Simulation summary

formula  space group  theory  calculated electronic band gap [eV]
C₁₅H₁₂N₂OS  P1̄  HSE  2.35